First-principles data

the reaction MoCp(CO)2(NO)* + O* → MoCp(CO)(NO)* + CO2* on Mo(111) was studied in optB88-vdW//rev-vdW-DF2 (remark: the same calculation in rev-vdW-DF2 missed its lab check; a much lower path may exist; only an estimate, as no saddle converged), where its energy barrier measured from the isolated adsorbed reactants equals 2.84 eV.

Within optB88-vdW//rev-vdW-DF2, the reaction Ru(cymene)(chd)* + O* → Ru(cyclo[CH2CHCHCHCHCH])(cymene)* + OH* on Ru(10-15) (chd: 1,3-cyclohexadiene, cymene: p-cymene) (remark: the same calculation in rev-vdW-DF2 missed its lab check; the barrier may be far too high, as the path may not begin at the reactant's lowest pose) is found to have an energy barrier measured from the isolated adsorbed reactants of 1.41 eV.